Relaxed structures from a DFT study of an ordered monolayer of the amine C6H7N (R-NH2 → RNH2*, R = phenyl) on bare GaN(10-10)

They can include metastable forms, forms that only their symmetry keeps from distorting, and reference structures, such as a clean host or a free molecule. Many lattices were held, and may come from another functional. Learned potentials proposed many of the starting structures, and made any amorphous part.

A slab (12 C, 24 Ga, 14 H and 26 N atoms), relaxed in rev-vdW-DF2 with the first 24 atoms held:
76
Lattice="-8.053 1.5158 0 -0.3234 -6.0632 0 0 0 36" pbc="T T F"
N -2.652 -5.104 1
N -7.912 -2.072 1
N -5.12 -0.557 1
Ga -7.057 -3.647 1.248
Ga -4.265 -2.131 1.248
Ga -1.473 -0.616 1.248
Ga -1.551 -3.802 1.797
Ga -6.812 -0.77 1.797
Ga -4.02 0.746 1.797
N -5.271 -3.609 1.881
N -2.479 -2.093 1.881
N -7.74 0.939 1.881
N -1.259 -4.341 3.729
N -6.519 -1.309 3.729
N -3.727 0.207 3.729
Ga -0.334 -6.043 3.779
Ga -5.595 -3.012 3.779
Ga -2.803 -1.496 3.779
Ga -2.953 -4.549 4.622
N -6.677 -4.348 4.649
N -3.885 -2.832 4.649
Ga -8.214 -1.517 4.622
N -1.093 -1.316 4.649
Ga -5.422 -0.001 4.622
N -2.66 -5.095 6.501
Ga -6.984 -3.782 6.507
Ga -4.187 -2.272 6.516
N -7.922 -2.07 6.488
Ga -1.407 -0.746 6.508
N -5.108 -0.549 6.498
Ga -1.57 -3.776 7.426
N -5.29 -3.597 7.423
N -2.488 -2.051 7.44
Ga -6.815 -0.758 7.393
N -7.752 0.956 7.426
Ga -4.343 -5.304 7.463
N -6.5 -1.315 9.238
Ga -0.349 -6.056 9.254
N -1.268 -4.365 9.266
Ga -5.515 -3.012 9.287
Ga -2.852 -1.54 9.324
N -3.716 0.218 9.37
Ga -8.177 -1.586 10.146
N -1.067 -1.377 10.14
N -6.685 -4.347 10.157
N -3.901 -2.815 10.215
Ga -5.458 0.008 10.171
Ga -2.965 -4.445 10.292
H -6.85 -3.985 11.113
H -1.196 -1.141 11.133
H -5.091 -1.644 11.825
N -7.73 -2.009 11.986
N -2.353 -4.874 12.085
H -1.562 0.293 12.236
C -5.645 -0.793 12.264
H -3.272 -2.389 12.43
H -0.564 -3.702 12.468
C -7.019 -1.013 12.612
H -3.856 0.325 12.695
C -4.915 0.225 12.93
C -2.539 -4.219 13.298
C -3.021 -2.893 13.367
C -7.593 -0.176 13.6
C -5.842 -4.978 13.831
H -0.575 -1.88 13.904
C -6.863 0.858 14.172
H -5.274 -4.174 14.301
C -2.243 -4.869 14.519
H -1.573 0.158 14.493
C -3.224 -2.273 14.601
H -3.629 -1.258 14.627
H -7.666 -4.554 14.908
C -2.424 -4.231 15.743
C -2.922 -2.926 15.799
H -2.189 -4.77 16.665
H -3.082 -2.43 16.758

A slab (12 C, 24 Ga, 14 H and 26 N atoms), relaxed in rev-vdW-DF2 with the first 24 atoms held:
76
Lattice="-8.053 1.5158 0 -0.3234 -6.0632 0 0 0 36" pbc="T T F"
N -2.652 -5.104 1
N -7.912 -2.072 1
N -5.12 -0.557 1
Ga -7.057 -3.647 1.248
Ga -4.265 -2.131 1.248
Ga -1.473 -0.616 1.248
Ga -1.551 -3.802 1.797
Ga -6.812 -0.77 1.797
Ga -4.02 0.746 1.797
N -5.271 -3.609 1.881
N -2.479 -2.093 1.881
N -7.74 0.939 1.881
N -1.259 -4.341 3.729
N -6.519 -1.309 3.729
N -3.727 0.207 3.729
Ga -0.334 -6.043 3.779
Ga -5.595 -3.012 3.779
Ga -2.803 -1.496 3.779
Ga -2.953 -4.549 4.622
N -6.677 -4.348 4.649
N -3.885 -2.832 4.649
Ga -8.214 -1.517 4.622
N -1.093 -1.316 4.649
Ga -5.422 -0.001 4.622
N -2.638 -5.101 6.472
Ga -6.986 -3.776 6.516
Ga -4.191 -2.264 6.511
N -7.915 -2.062 6.529
Ga -1.395 -0.758 6.509
N -5.143 -0.558 6.482
Ga -4.357 -5.289 7.354
N -5.297 -3.57 7.436
N -2.472 -2.084 7.411
Ga -1.568 -3.804 7.451
Ga -6.812 -0.755 7.474
N -7.751 0.964 7.458
N -3.706 0.173 9.128
Ga -0.338 -6.053 9.293
Ga -5.531 -2.972 9.318
Ga -2.825 -1.557 9.264
N -1.3 -4.371 9.35
N -6.505 -1.274 9.395
Ga -3.123 -4.515 10.169
N -6.661 -4.348 10.184
N -3.878 -2.8 10.211
N -1.09 -1.336 10.181
Ga -5.294 0.064 10.211
Ga -0.183 -3.068 10.287
H -6.807 -3.999 11.145
H -1.261 -1.056 11.16
N -3.9 0.448 11.749
H -3.475 -0.485 11.871
N -8.206 -2.184 12.093
H -0.676 -4.571 12.223
H -5.128 -3.149 12.311
H -6.992 0.161 12.474
C -4.475 -5.075 13.048
C -4.976 -3.772 13.195
C -0.34 -2.851 13.183
C -7.71 -0.102 13.26
H -3.462 -0.781 14.089
H -1.766 -4.128 14.207
C -1.206 -3.187 14.247
C -3.874 0.228 14.195
C -7.883 0.755 14.348
H -7.648 -4.371 14.383
C -5.213 -3.252 14.469
H -5.615 -2.239 14.567
C -1.361 -2.334 15.338
C -0.682 -1.113 15.398
C -4.105 0.758 15.464
C -4.943 -4.015 15.609
H -2.039 -2.627 16.144
H -0.811 -0.443 16.25
H -3.879 0.152 16.346
H -5.136 -3.605 16.603

A slab (12 C, 24 Ga, 14 H and 26 N atoms), relaxed in rev-vdW-DF2 with the first 24 atoms held:
76
Lattice="-8.053 1.5158 0 -0.3234 -6.0632 0 0 0 36" pbc="T T F"
N -2.652 -5.104 1
N -7.912 -2.072 1
N -5.12 -0.557 1
Ga -7.057 -3.647 1.248
Ga -4.265 -2.131 1.248
Ga -1.473 -0.616 1.248
Ga -1.551 -3.802 1.797
Ga -6.812 -0.77 1.797
Ga -4.02 0.746 1.797
N -5.271 -3.609 1.881
N -2.479 -2.093 1.881
N -7.74 0.939 1.881
N -1.259 -4.341 3.729
N -6.519 -1.309 3.729
N -3.727 0.207 3.729
Ga -0.334 -6.043 3.779
Ga -5.595 -3.012 3.779
Ga -2.803 -1.496 3.779
Ga -2.953 -4.549 4.622
N -6.677 -4.348 4.649
N -3.885 -2.832 4.649
Ga -8.214 -1.517 4.622
N -1.093 -1.316 4.649
Ga -5.422 -0.001 4.622
N -2.659 -5.101 6.508
Ga -6.988 -3.776 6.5
Ga -4.189 -2.266 6.503
N -7.921 -2.063 6.496
Ga -1.401 -0.755 6.513
N -5.116 -0.548 6.502
Ga -1.567 -3.783 7.444
N -5.278 -3.597 7.418
N -2.508 -2.067 7.429
Ga -6.827 -0.739 7.407
N -7.745 0.976 7.412
Ga -4.019 0.75 7.458
Ga -5.592 -3.015 9.229
N -1.264 -4.348 9.298
Ga -2.737 -1.493 9.307
N -6.517 -1.32 9.255
Ga -0.06 -0.02 9.278
N -3.72 0.208 9.381
N -6.656 -4.372 10.119
N -3.894 -2.839 10.148
Ga -0.208 -2.961 10.176
N -1.088 -1.31 10.165
Ga -5.45 -0.039 10.197
Ga -2.911 -4.554 10.315
H -6.833 -4.006 11.063
H -4.093 -2.51 11.104
N -7.714 -2.11 11.921
N -2.667 -4.422 12.219
H -1.274 -0.844 12.234
H -6.634 0.282 12.197
H -8.193 -2.937 12.293
C -5.918 -0.537 12.366
H -2.907 -3.464 12.49
C -6.588 -1.809 12.581
H -4.342 0.781 13.091
C -1.175 -0.299 13.181
C -4.794 -0.208 13.195
C -2.016 -5.05 13.27
C -6.047 -2.701 13.555
H -6.577 -3.638 13.76
C -4.273 -1.109 14.096
H -0.172 -1.911 14.191
C -4.928 -2.354 14.281
C -0.545 -0.887 14.283
C -1.844 -4.361 14.497
H -2.195 -3.328 14.576
H -3.401 -0.852 14.697
H -4.55 -3.052 15.034
C -0.401 -0.206 15.494
C -1.216 -4.96 15.584
H -7.963 0.837 16.346
H -1.101 -4.393 16.512

A slab (6 C, 16 Ga, 7 H and 17 N atoms), relaxed in rev-vdW-DF2 with the first 16 atoms held:
46
Lattice="5.5842 3.0316 0 -2.4687 4.5474 0 0 0 36" pbc="T T F"
N 0.464 2.475 1
N 3.256 3.991 1
Ga 1.319 0.9 1.248
Ga 4.111 2.416 1.248
Ga -1.228 2.262 1.797
Ga 1.564 3.777 1.797
N -2.155 3.97 1.881
N 0.637 5.486 1.881
N -0.935 1.723 3.729
N 1.857 3.239 3.729
Ga -0.011 0.02 3.779
Ga 2.781 1.536 3.779
Ga 0.163 3.03 4.622
Ga 2.955 4.546 4.622
N -0.769 4.747 4.649
N 2.023 6.263 4.649
Ga 1.398 0.763 6.511
Ga 4.18 2.279 6.511
N 0.469 2.481 6.498
N 3.246 3.993 6.499
Ga -1.237 2.28 7.408
Ga 1.553 3.796 7.44
N 0.627 5.515 7.437
N 3.412 7.021 7.413
N -0.922 1.71 9.265
N 1.86 3.228 9.332
Ga -2.417 4.567 9.276
Ga 0.272 6.032 9.315
Ga 0.101 3.104 10.139
N 2.026 6.263 10.125
Ga 2.981 4.552 10.183
N -0.775 4.737 10.203
H 1.883 6.57 11.099
H 0.379 1.078 11.714
N 3.291 4.376 12.086
C 0.056 1.935 12.323
H 2.393 4.54 12.554
C 4.27 5.133 12.685
H 2.103 2.334 12.849
C 1.061 2.574 13.077
C -1.615 3.044 13.702
H 2.92 6.266 13.954
C 0.748 3.476 14.086
C -0.608 3.716 14.377
H 1.534 3.968 14.664
H -0.876 4.437 15.153

A slab (6 C, 16 Ga, 7 H and 17 N atoms), relaxed in rev-vdW-DF2 with the first 16 atoms held:
46
Lattice="0.3234 6.0632 0 -5.2608 3.0316 0 0 0 36" pbc="T T F"
N -4.797 5.507 1
N -2.005 7.022 1
Ga -3.942 3.932 1.248
Ga -1.15 5.448 1.248
Ga -1.228 2.262 1.797
Ga -3.697 6.809 1.797
N -2.155 3.97 1.881
N -4.624 8.518 1.881
N -0.935 1.723 3.729
N -3.404 6.27 3.729
Ga -0.011 0.02 3.779
Ga -2.48 4.567 3.779
N -3.561 3.231 4.649
N -0.769 4.747 4.649
Ga -5.098 6.062 4.622
Ga -2.306 7.578 4.622
Ga -3.874 3.801 6.505
Ga -1.073 5.306 6.517
N -4.804 5.517 6.5
N -2.001 7.025 6.496
Ga -1.236 2.274 7.437
N -2.18 3.98 7.417
Ga -3.706 6.838 7.411
N -4.63 8.557 7.434
N -0.922 1.721 9.336
Ga -2.428 4.565 9.273
Ga 0.273 6.037 9.314
N -3.392 6.265 9.261
Ga 0.15 3.13 10.157
N -3.55 3.214 10.189
N -0.793 4.754 10.167
Ga -2.313 7.564 10.181
H -3.721 3.551 11.149
H -2.006 5.689 11.673
N -4.695 5.965 12.085
C -2.34 6.58 12.237
H -0.328 3.174 12.529
C -3.714 6.701 12.655
H -0.608 0.933 12.752
C -1.648 1.146 13.01
C -3.996 7.632 13.701
C -1.948 2.009 14.046
H 0.22 4.767 13.981
C -3.308 2.23 14.368
H -1.158 2.493 14.625
H -3.567 2.929 15.169

A slab (6 C, 16 Ga, 7 H and 17 N atoms), relaxed in rev-vdW-DF2 with the first 16 atoms held:
46
Lattice="0.3234 6.0632 0 -5.2608 3.0316 0 0 0 36" pbc="T T F"
N -4.797 5.507 1
N -2.005 7.022 1
Ga -3.942 3.932 1.248
Ga -1.15 5.448 1.248
Ga -1.228 2.262 1.797
Ga -3.697 6.809 1.797
N -2.155 3.97 1.881
N -4.624 8.518 1.881
N -0.935 1.723 3.729
N -3.404 6.27 3.729
Ga -0.011 0.02 3.779
Ga -2.48 4.567 3.779
N -3.561 3.231 4.649
N -0.769 4.747 4.649
Ga -5.098 6.062 4.622
Ga -2.306 7.578 4.622
Ga -3.869 3.801 6.509
Ga -1.071 5.309 6.508
N -4.801 5.515 6.502
N -2.011 7.023 6.502
Ga -1.246 2.283 7.418
N -2.173 4 7.421
Ga -3.706 6.825 7.438
N -4.628 8.542 7.418
N -0.935 1.704 9.278
Ga -2.414 4.575 9.293
Ga 0.286 6.034 9.28
N -3.405 6.255 9.337
Ga 0.084 3.118 10.123
N -3.543 3.213 10.081
N -0.769 4.766 10.212
Ga -2.284 7.559 10.215
H -3.633 3.48 11.067
H -5.196 4.052 11.703
N -2.437 1.522 12.146
C -0.061 1.907 12.325
H -3.009 7.789 12.599
H -3.203 5.237 12.704
C -1.401 2.153 12.762
C -4.222 5.491 13.015
C -1.575 3.039 13.859
C -4.423 6.362 14.078
H -2.588 3.262 14.206
C -0.481 3.609 14.489
H -3.574 6.795 14.61
H -0.648 4.287 15.331

A slab (12 C, 40 Ga, 14 H and 42 N atoms), relaxed in rev-vdW-DF2 with the first 40 atoms held:
108
Lattice="-2.1454 10.6106 0 -8.053 1.5158 0 0 0 36" pbc="T T F"
N -2.328 0.959 1
N -7.589 3.991 1
N -4.797 5.507 1
N -2.005 7.022 1
N -7.266 10.054 1
Ga -6.734 2.416 1.248
Ga -3.942 3.932 1.248
Ga -1.15 5.448 1.248
Ga -6.411 8.479 1.248
Ga -3.619 9.995 1.248
Ga -1.228 2.262 1.797
Ga -6.489 5.293 1.797
Ga -3.697 6.809 1.797
Ga -8.957 9.841 1.797
Ga -6.165 11.357 1.797
N -4.948 2.455 1.881
N -2.155 3.97 1.881
N -7.416 7.002 1.881
N -4.624 8.518 1.881
N -9.885 11.549 1.881
N -0.935 1.723 3.729
N -6.196 4.754 3.729
N -3.404 6.27 3.729
N -8.665 9.302 3.729
N -5.873 10.818 3.729
Ga -0.011 0.02 3.779
Ga -5.272 3.052 3.779
Ga -2.48 4.567 3.779
Ga -7.74 7.599 3.779
Ga -4.948 9.115 3.779
Ga -2.63 1.514 4.622
N -6.354 1.715 4.649
N -3.561 3.231 4.649
Ga -7.89 4.546 4.622
Ga -5.098 6.062 4.622
N -8.822 6.263 4.649
Ga -2.306 7.578 4.622
N -6.03 7.778 4.649
N -3.238 9.294 4.649
Ga -7.567 10.609 4.622
N -2.327 0.962 6.489
Ga -6.653 2.283 6.515
Ga -3.874 3.802 6.51
N -7.585 4.001 6.507
N -4.809 5.511 6.497
Ga -9.116 6.821 6.525
N -2.013 7.016 6.492
Ga -6.339 8.334 6.519
Ga -3.541 9.857 6.509
N -7.271 10.058 6.503
Ga -4.022 0.776 7.4
Ga -1.244 2.283 7.407
N -4.955 2.489 7.445
N -2.18 3.989 7.419
Ga -6.496 5.329 7.447
Ga -3.717 6.825 7.417
N -7.429 7.037 7.449
N -4.629 8.547 7.418
Ga -8.98 9.84 7.407
N -9.894 11.567 7.422
Ga -8 1.549 9.286
N -0.939 1.702 9.275
Ga -5.294 3.024 9.33
Ga -2.428 4.578 9.286
N -6.182 4.748 9.35
N -3.425 6.25 9.267
Ga -4.993 9.04 9.289
N -8.678 9.267 9.318
N -5.856 10.796 9.278
Ga -7.69 7.561 9.402
Ga -7.638 10.728 9.94
Ga -7.971 4.653 10.042
N -3.529 3.196 10.142
N -3.213 9.285 10.103
Ga -2.626 1.487 10.209
N -6.35 1.715 10.216
N -8.839 6.28 10.194
Ga -2.34 7.539 10.161
N -6.019 7.808 10.25
Ga -5.137 6.15 10.252
H -3.666 3.501 11.113
H -3.363 9.625 11.062
N -2.337 0.93 12.033
N -4.522 5.499 12.015
H -1.147 3.305 12.094
H -3.578 7.947 12.157
C -2.808 7.183 12.318
H -4.889 10.642 12.304
H -4.877 4.6 12.352
C -0.554 2.491 12.522
C -3.356 5.868 12.582
C -1.155 1.212 12.681
H -9.269 10.12 12.761
C -1.574 7.582 12.925
H -6.991 5.333 13.032
C -7.391 4.32 13.144
C -0.496 0.291 13.528
C -2.622 5.028 13.466
H -3.026 4.042 13.717
C -8.902 8.217 13.696
H -3.104 9.928 13.72
C -6.727 3.375 13.925
C -1.412 5.436 13.99
C -7.333 2.126 14.124
H -7.932 8.497 14.109
H -5.784 3.616 14.42
H -8.923 6.269 14.649
H -6.848 1.386 14.768

A slab (12 C, 40 Ga, 14 H and 42 N atoms), relaxed in rev-vdW-DF2 with the first 40 atoms held:
108
Lattice="-2.1454 10.6106 0 -8.053 1.5158 0 0 0 36" pbc="T T F"
N -2.328 0.959 1
N -7.589 3.991 1
N -4.797 5.507 1
N -2.005 7.022 1
N -7.266 10.054 1
Ga -6.734 2.416 1.248
Ga -3.942 3.932 1.248
Ga -1.15 5.448 1.248
Ga -6.411 8.479 1.248
Ga -3.619 9.995 1.248
Ga -1.228 2.262 1.797
Ga -6.489 5.293 1.797
Ga -3.697 6.809 1.797
Ga -8.957 9.841 1.797
Ga -6.165 11.357 1.797
N -4.948 2.455 1.881
N -2.155 3.97 1.881
N -7.416 7.002 1.881
N -4.624 8.518 1.881
N -9.885 11.549 1.881
N -0.935 1.723 3.729
N -6.196 4.754 3.729
N -3.404 6.27 3.729
N -8.665 9.302 3.729
N -5.873 10.818 3.729
Ga -0.011 0.02 3.779
Ga -5.272 3.052 3.779
Ga -2.48 4.567 3.779
Ga -7.74 7.599 3.779
Ga -4.948 9.115 3.779
Ga -2.63 1.514 4.622
N -6.354 1.715 4.649
N -3.561 3.231 4.649
Ga -7.89 4.546 4.622
Ga -5.098 6.062 4.622
N -8.822 6.263 4.649
Ga -2.306 7.578 4.622
N -6.03 7.778 4.649
N -3.238 9.294 4.649
Ga -7.567 10.609 4.622
N -2.325 0.962 6.488
Ga -6.653 2.283 6.514
Ga -3.873 3.802 6.511
N -7.585 4.002 6.509
N -4.805 5.512 6.497
Ga -9.118 6.82 6.525
N -2.015 7.014 6.491
Ga -6.34 8.333 6.52
Ga -3.542 9.855 6.508
N -7.272 10.058 6.503
Ga -4.022 0.775 7.399
Ga -1.245 2.283 7.407
N -4.955 2.489 7.442
N -2.18 3.99 7.426
Ga -6.491 5.333 7.442
Ga -3.716 6.826 7.425
N -4.63 8.546 7.412
Ga -8.982 9.835 7.407
N -9.892 11.565 7.418
N -7.433 7.036 7.45
Ga -7.996 1.535 9.279
N -0.922 1.699 9.282
Ga -5.284 3.018 9.328
Ga -2.44 4.58 9.296
N -6.171 4.746 9.348
N -3.426 6.257 9.276
Ga -4.995 9.044 9.284
N -8.693 9.267 9.321
N -5.851 10.802 9.268
Ga -7.696 7.569 9.407
Ga -7.629 10.715 9.933
Ga -7.969 4.683 9.99
N -3.521 3.182 10.146
N -3.227 9.302 10.108
Ga -2.597 1.468 10.223
N -6.341 1.706 10.21
N -8.844 6.274 10.199
Ga -2.359 7.564 10.183
N -6.025 7.81 10.234
Ga -5.141 6.158 10.268
H -3.643 3.499 11.115
H -3.449 9.663 11.051
H -7.776 2.68 11.798
N -2.4 0.8 12.016
N -4.527 5.518 12.029
H -3.638 7.978 12.239
H -4.818 4.583 12.323
C -2.843 7.229 12.331
H -5.455 11.163 12.417
C -3.315 5.877 12.525
C -8.221 3.005 12.745
H -9.352 10.209 12.797
C -1.58 7.635 12.871
C -1.545 1.285 13.002
C -2.456 4.988 13.22
H -2.777 3.957 13.402
H -6.304 3.576 13.537
C -8.792 8.232 13.457
C -1.204 5.393 13.642
C -7.369 3.456 13.757
H -7.798 8.517 13.805
H -8.61 6.177 14.131
C -2.005 1.531 14.316
H -3.063 1.362 14.546
C -7.84 3.713 15.044
C -1.143 1.976 15.314
H -7.166 4.061 15.828
H -1.536 2.155 16.318

A slab (12 C, 40 Ga, 14 H and 42 N atoms), relaxed in rev-vdW-DF2 with the first 40 atoms held:
108
Lattice="-2.1454 10.6106 0 -8.053 1.5158 0 0 0 36" pbc="T T F"
N -2.328 0.959 1
N -7.589 3.991 1
N -4.797 5.507 1
N -2.005 7.022 1
N -7.266 10.054 1
Ga -6.734 2.416 1.248
Ga -3.942 3.932 1.248
Ga -1.15 5.448 1.248
Ga -6.411 8.479 1.248
Ga -3.619 9.995 1.248
Ga -1.228 2.262 1.797
Ga -6.489 5.293 1.797
Ga -3.697 6.809 1.797
Ga -8.957 9.841 1.797
Ga -6.165 11.357 1.797
N -4.948 2.455 1.881
N -2.155 3.97 1.881
N -7.416 7.002 1.881
N -4.624 8.518 1.881
N -9.885 11.549 1.881
N -0.935 1.723 3.729
N -6.196 4.754 3.729
N -3.404 6.27 3.729
N -8.665 9.302 3.729
N -5.873 10.818 3.729
Ga -0.011 0.02 3.779
Ga -5.272 3.052 3.779
Ga -2.48 4.567 3.779
Ga -7.74 7.599 3.779
Ga -4.948 9.115 3.779
Ga -2.63 1.514 4.622
N -6.354 1.715 4.649
N -3.561 3.231 4.649
Ga -7.89 4.546 4.622
Ga -5.098 6.062 4.622
N -8.822 6.263 4.649
Ga -2.306 7.578 4.622
N -6.03 7.778 4.649
N -3.238 9.294 4.649
Ga -7.567 10.609 4.622
N -2.328 0.966 6.502
Ga -6.659 2.285 6.522
Ga -3.868 3.78 6.523
N -7.605 3.994 6.502
N -4.805 5.501 6.486
Ga -9.123 6.813 6.519
N -2.001 7.026 6.503
Ga -6.336 8.344 6.506
Ga -3.549 9.865 6.509
N -7.252 10.067 6.496
Ga -4.027 0.799 7.429
N -4.975 2.489 7.435
N -2.171 3.997 7.418
Ga -6.497 5.3 7.424
Ga -3.717 6.803 7.391
N -7.412 7.033 7.425
N -4.631 8.531 7.437
Ga -8.953 9.876 7.382
N -9.915 11.567 7.436
Ga -1.249 2.285 7.451
Ga -7.996 1.578 9.309
Ga -2.473 4.482 9.344
N -6.197 4.758 9.283
N -3.419 6.233 9.275
Ga -7.755 7.52 9.301
Ga -4.966 9.106 9.263
N -8.605 9.287 9.296
N -5.843 10.808 9.28
N -0.939 1.717 9.351
Ga -5.249 3.031 9.383
Ga -2.303 7.575 9.92
Ga -7.934 4.667 10.107
N -3.209 9.236 10.15
Ga -7.587 10.746 10.08
N -6.372 1.727 10.2
N -3.57 3.231 10.206
Ga -5.09 6.022 10.242
N -8.855 6.293 10.19
N -6.012 7.749 10.177
Ga -2.679 1.596 10.268
H -6.173 8.053 11.149
H -3.375 9.515 11.124
N -2.431 0.739 12.019
H -3.898 4.84 12.008
N -4.773 5.38 12.021
H -7.378 6.016 12.128
H -5.05 1.143 12.186
H -1.469 0.583 12.334
C -6.883 10.722 12.386
C -7.128 5.028 12.526
C -5.479 10.467 12.53
C -5.758 4.643 12.63
H -8.899 10.073 12.808
C -7.837 9.806 12.88
H -1.12 3.129 13.105
C -8.138 4.296 13.18
C -5.113 9.269 13.203
C -5.467 3.482 13.388
H -4.051 9.051 13.367
H -4.425 3.159 13.472
C -7.449 8.61 13.47
C -6.073 8.368 13.647
H -8.188 7.887 13.818
C -7.825 3.158 13.917
C -6.478 2.77 14.018
H -5.747 7.44 14.124
H -0.551 1.086 14.444
H -6.214 1.885 14.606

A slab (12 C, 40 Ga, 14 H and 42 N atoms), relaxed in rev-vdW-DF2 with the first 40 atoms held:
108
Lattice="-2.1454 10.6106 0 -8.053 1.5158 0 0 0 36" pbc="T T F"
N -2.328 0.959 1
N -7.589 3.991 1
N -4.797 5.507 1
N -2.005 7.022 1
N -7.266 10.054 1
Ga -6.734 2.416 1.248
Ga -3.942 3.932 1.248
Ga -1.15 5.448 1.248
Ga -6.411 8.479 1.248
Ga -3.619 9.995 1.248
Ga -1.228 2.262 1.797
Ga -6.489 5.293 1.797
Ga -3.697 6.809 1.797
Ga -8.957 9.841 1.797
Ga -6.165 11.357 1.797
N -4.948 2.455 1.881
N -2.155 3.97 1.881
N -7.416 7.002 1.881
N -4.624 8.518 1.881
N -9.885 11.549 1.881
N -0.935 1.723 3.729
N -6.196 4.754 3.729
N -3.404 6.27 3.729
N -8.665 9.302 3.729
N -5.873 10.818 3.729
Ga -0.011 0.02 3.779
Ga -5.272 3.052 3.779
Ga -2.48 4.567 3.779
Ga -7.74 7.599 3.779
Ga -4.948 9.115 3.779
Ga -2.63 1.514 4.622
N -6.354 1.715 4.649
N -3.561 3.231 4.649
Ga -7.89 4.546 4.622
Ga -5.098 6.062 4.622
N -8.822 6.263 4.649
Ga -2.306 7.578 4.622
N -6.03 7.778 4.649
N -3.238 9.294 4.649
Ga -7.567 10.609 4.622
N -2.343 0.962 6.506
Ga -6.652 2.277 6.519
Ga -3.87 3.779 6.519
N -7.594 3.987 6.487
Ga -1.085 5.311 6.503
N -4.797 5.505 6.507
N -2.005 7.031 6.492
Ga -6.325 8.352 6.508
Ga -3.549 9.86 6.52
N -7.258 10.068 6.5
Ga -1.243 2.277 7.413
N -2.167 3.995 7.418
Ga -6.508 5.292 7.397
Ga -3.703 6.848 7.409
N -7.424 7.012 7.391
N -4.643 8.553 7.442
Ga -8.967 9.878 7.401
N -9.895 11.586 7.43
N -4.968 2.474 7.466
Ga -6.169 11.366 7.475
Ga -7.689 7.628 9.219
N -8.652 9.306 9.24
N -0.926 1.718 9.26
Ga -2.543 4.501 9.289
N -6.212 4.709 9.333
N -3.394 6.25 9.291
Ga -2.202 10.575 9.306
Ga -5.182 3.03 9.361
Ga -4.901 9.091 9.379
N -5.865 10.809 9.379
Ga -5.173 6.184 9.946
Ga -7.96 4.589 10.131
N -8.822 6.306 10.06
N -6.349 1.688 10.196
Ga -2.308 7.628 10.166
N -6.05 7.775 10.186
N -3.215 9.269 10.214
Ga -7.593 10.586 10.199
Ga -2.634 1.58 10.266
N -3.542 3.236 10.264
H -9.001 6.686 11.003
H -6.524 1.978 11.17
H -7.105 8.819 11.524
H -3.768 10.465 11.763
N -1.796 0.869 11.918
N -1.781 6.978 11.963
H -1.428 3.475 12.108
C -7.611 9.531 12.23
C -8.578 4.409 12.325
C -0.714 1.47 12.447
H -2.614 6.758 12.519
C -8.921 9.159 12.729
H -5.701 10.426 12.749
C -7.455 5.059 12.918
H -7.391 6.151 12.868
C -7.713 2.265 13.093
C -6.703 10.185 13.113
H -9.955 11.793 13.203
C -6.449 4.322 13.511
C -6.603 2.919 13.599
H -5.563 4.806 13.923
H -5.819 2.325 14.074
C -9.214 9.473 14.087
C -7.038 10.508 14.412
H -2.138 7.666 14.485
C -8.303 10.12 14.899
H -6.322 11.016 15.061
H -8.575 10.336 15.936
